First-principles data

When Zr substituting for Ti in γ-TiAl in P4/mmm (6.25% Zr) is calculated with PBEsol, the D(E) averaged from about 0.4 eV below to about 0.4 eV above E$_{F}$ is 0.867 states/eV per atom.
When IrCo2NiAl4 in Pmm2 is calculated with r²SCAN, the D(E) averaged from about 0.4 eV below to about 0.4 eV above E$_{F}$ is 0.291 states/eV per atom, the spin polarization near the Fermi level is 27.56 % and the maximum spin magnetic moment on a single atom is 0.883 μ_B.
When BCoMn in Fmmm is calculated with PBE, the D(E) averaged from about 0.4 eV below to about 0.4 eV above E$_{F}$ is 0.910 states/eV per atom, the spin polarization near the Fermi level is 2.08 % and the maximum spin magnetic moment on a single atom is 1.157 μ_B.
We ran PBEsol on substitutional oxygen on the nitrogen site (ON) (next to 6 Hf) in Hf$_{2}$N$_{3}$Zr$_{2}$ in R3m (1 of 12 replaced) (remark: doubtful) and found that its D(E) averaged from about 0.4 eV below to about 0.4 eV above E$_{F}$ is 0.422 states/eV per atom.
When a neutral Hf vacancy in Hf6ZrInN8 in I4/mmm (32-atom cell) is calculated with r²SCAN, the D(E) averaged from about 0.4 eV below to about 0.4 eV above E$_{F}$ is 0.236 states/eV per atom.
We ran RPBE on substitutional yttrium on the strontium site (YSr) in Sr$_{2}$CuO$_{3}$ (distrontium cuprate) in Immm (dopant: Y, 10%) and found that its D(E) averaged from about 0.4 eV below to about 0.4 eV above E$_{F}$ is 0.188 states/eV per atom.
When OsFeSb3As in Pm is calculated with PBE, the D(E) averaged from about 0.4 eV below to about 0.4 eV above E$_{F}$ is 0.475 states/eV per atom.
We ran PBEsol on substitutional titanium on the aluminum site (TiAl) in AlHf$_{2}$Zr in Pmm2 (dopant: Ti, 12.5%) and found that its D(E) averaged from about 0.4 eV below to about 0.4 eV above E$_{F}$ is 0.950 states/eV per atom.
We ran r²SCAN on NaSn$_{5}$ in P$\bar{4}$2$_{1}$m (remark: doubtful) and found that its D(E) averaged from about 0.4 eV below to about 0.4 eV above E$_{F}$ is 0.216 states/eV per atom.
We ran PBEsol on a neutral O vacancy (site 3 of 4) in Re2MoO9 in Cmmm (24-atom cell) (remark: doubtful) and found that its D(E) averaged from about 0.4 eV below to about 0.4 eV above E$_{F}$ is 0.372 states/eV per atom.
When Sn substituting for Ag in Ag in Fm-3m (1 in 27) is calculated with r²SCAN+rVV10 (remark: doubtful), the D(E) averaged from about 0.4 eV below to about 0.4 eV above E$_{F}$ is 0.231 states/eV per atom.
We ran PBE+D3(BJ) on ordered Ta$_{0.75}$Nb$_{0.25}$Se$_{2}$ in P$\bar{6}$m2 and found that its D(E) averaged from about 0.4 eV below to about 0.4 eV above E$_{F}$ is 0.544 states/eV per atom.